First-principles data

| Formula | Space group | Method | Near-Fermi-level density of states (DOS, window half-width ≈ 0.2 eV) [states/eV per atom] |
|---|---|---|---|
| Ga2AsCl | P-6m2 | rev-vdW-DF2 | 0.230 |